Calculated properties

DFT (PBEsol) predicts that Ga$_{5}$N$_{3}$P$_{2}$ (R3m, No. 160) has a lowest optical-branch frequency at the BZ center (negative for an imaginary mode) of 60.44 cm⁻¹.